r2SCAN run on LuPtIn (space group P-62m) finished: density = 12.93 g/cm³, cohesive energy = 5.22 eV/atom, states at Fermi level = 0.673 per eV per atom